DFT results

- reaction GaCl(NH3)(g) → Ga(NH3)(g) + Cl(g): ωB97M-V//ωB97X-D3(BJ) (remark: not checked against measurements) 0 K bond dissociation energy 4.81 eV
- gas-phase dissociation B(vinyl)2 → B(vinyl) + C2H3: r2SCAN-D4//ωB97X-D3(BJ) (remark: not checked against measurements) 0 K bond dissociation energy 4.49 eV
- reaction AlCl3(C2H4)(g) → AlCl2(C2H4)(g) + Cl(g): CCSD(T)//ωB97X-D3(BJ) (remark: not checked against measurements) 0 K bond dissociation energy 4.48 eV
- reaction ClO3F(g) → ClO3(g) + F(g): ωB97M-V//ωB97X-D3(BJ) (remark: not checked against measurements) 0 K bond dissociation energy 2.74 eV
- loss of C6H6 from Mo(C6H6)(CO)3 to give Mo(CO)3 in the gas phase: B2GP-PLYP-D3(BJ)//ωB97X-D3(BJ) (remark: not checked against measurements) 0 K bond dissociation energy 2.86 eV
- gas-phase dissociation W(tBu)F5 → WF5 + tBu: PBE0-D3(BJ)//ωB97X-D3(BJ) (remark: not checked against measurements) 0 K bond dissociation energy 1.65 eV
- gas-phase dissociation LiCp → Li + Cp: PBE0-D3(BJ)//ωB97X-D3(BJ) (remark: not checked against measurements) 0 K bond dissociation energy 3.52 eV
- gas-phase dissociation BMe(OH2) → BMe + H2O: B2GP-PLYP-D3(BJ)//ωB97X-D3(BJ) (remark: not checked against measurements) 0 K bond dissociation energy 0.19 eV
- gas-phase atomization of CrS to Cr + S: PBE0-D3(BJ)//ωB97X-D3(BJ) (remark: not checked against measurements) 0 K bond dissociation energy 3.08 eV
- gas-phase dissociation GaCl3(NMe3) → GaCl2(NMe3) + Cl: B2GP-PLYP-D3(BJ)//ωB97X-D3(BJ) (remark: not checked against measurements) 0 K bond dissociation energy 4.57 eV
- gas-phase dissociation AsHMe → AsH + CH3: PBE0-D3(BJ)//ωB97X-D3(BJ) (remark: not checked against measurements) 0 K bond dissociation energy 2.51 eV
- gas-phase dissociation Si(OMe)3(O2CH) → Si(OMe)3 + O2CH: PBE0-D3(BJ)//ωB97X-D3(BJ) (remark: not checked against measurements) 0 K bond dissociation energy 5.21 eV
- the gas-phase dissociation CrOBr3 → CrOBr2 + Br: B2GP-PLYP-D3(BJ)//ωB97X-D3(BJ) (remark: not checked against measurements; spin-contaminated) 0 K bond dissociation energy 1.50 eV
- loss of NH3 from SnH2(NH3) to give SnH2 in the gas phase: PBE0-D3(BJ)//ωB97X-D3(BJ) (remark: not checked against measurements) 0 K bond dissociation energy 0.84 eV
- reaction MoI2(g) → MoI(g) + I(g): CCSD(T)//ωB97X-D3(BJ) (remark: not checked against measurements) 0 K bond dissociation energy 2.54 eV
- gas-phase dissociation PtHMe3 → PtHMe2 + CH3: ωB97M-V//ωB97X-D3(BJ) (remark: not checked against measurements) 0 K bond dissociation energy 1.78 eV
- Hf(NCO)(g) dissociating to Hf(g) and NCO(g): B2GP-PLYP-D3(BJ)//ωB97X-D3(BJ) (remark: not checked against measurements; an atom's spin-orbit lowering may be too small) 0 K bond dissociation energy 5.42 eV
- gas-phase dissociation OtBu → tBu + O, parent molecule: tert-butoxyl radical: ωB97M-V//ωB97X-D3(BJ) (remark: not checked against measurements) 0 K bond dissociation energy 3.97 eV
- gas-phase dissociation Rh(C4H6) → Rh + 1,3-C4H6, ligand: butadiene: CCSD(T)//ωB97X-D3(BJ) (remark: not checked against measurements; some of this molecule's thresholds have a large triples correction; a ground state's spin is unsure; an atom's spin-orbit lowering may be too small) 0 K bond dissociation energy 2.15 eV
- gas-phase dissociation SiMe3(nPr) → SiMe2(nPr) + CH3: PBE0-D3(BJ)//ωB97X-D3(BJ) (remark: not checked against measurements) 0 K bond dissociation energy 3.80 eV
- reaction PCl2Br(g) → PCl2(g) + Br(g): ωB97M-V//ωB97X-D3(BJ) (remark: not checked against measurements) 0 K bond dissociation energy 2.58 eV
- gas-phase dissociation Ru(CO)3(py) → Ru(CO)3 + pyridine, py: pyridine: r2SCAN-D4//ωB97X-D3(BJ) (remark: not checked against measurements) 0 K bond dissociation energy 1.71 eV
- gas-phase dissociation dmamp → CH2NMe2 + Me2CO, parent molecule: 1-dimethylamino-2-methyl-2-propoxyl radical: CCSD(T)//ωB97X-D3(BJ) (remark: not checked against measurements) 0 K bond dissociation energy -0.28 eV
- the gas-phase dissociation SiF(NMe2)2 → SiF(NMe2) + NMe2: ωB97M-V//ωB97X-D3(BJ) (remark: not checked against measurements) 0 K bond dissociation energy 1.72 eV
- gas-phase dissociation Bi(OMe)3 → Bi(OMe)2 + OCH3: ωB97M-V//ωB97X-D3(BJ) (remark: not checked against measurements) 0 K bond dissociation energy 2.72 eV
- reaction InHF2(g) → InF2(g) + H(g): ωB97M-V//ωB97X-D3(BJ) (remark: not checked against measurements) 0 K bond dissociation energy 2.94 eV
- reaction TaH4(g) → TaH3(g) + H(g): CCSD(T)//ωB97X-D3(BJ) (remark: not checked against measurements) 0 K bond dissociation energy 3.00 eV
- loss of CO from FeH(CO) to give FeH in the gas phase: r2SCAN-D4//ωB97X-D3(BJ) (remark: not checked against measurements) 0 K bond dissociation energy 1.97 eV
- gas-phase dissociation Si2H5(NiPr2) → SiH3SiH2N(CH(CH3)2)CHCH3 + CH3, parent molecule: (diisopropylamino)disilane: PBE0-D3(BJ)//ωB97X-D3(BJ) (remark: not checked against measurements) 0 K bond dissociation energy 3.25 eV
- gas-phase dissociation Mo(OMe)3 → Mo(OMe)2 + OCH3: PBE0-D3(BJ)//ωB97X-D3(BJ) (remark: not checked against measurements; a ground state's spin is unsure) 0 K bond dissociation energy 4.12 eV
- reaction OsCl3(g) → OsCl2(g) + Cl(g): r2SCAN-D4//ωB97X-D3(BJ) (remark: not checked against measurements) 0 K bond dissociation energy 3.67 eV
- loss of PH3 from Mo(CO)(PH3) to give Mo(CO) in the gas phase: CCSD(T)//ωB97X-D3(BJ) (remark: not checked against measurements; some of this molecule's thresholds have a large triples correction; a ground state's spin is unsure; the neutral has a lower form) 0 K bond dissociation energy 1.17 eV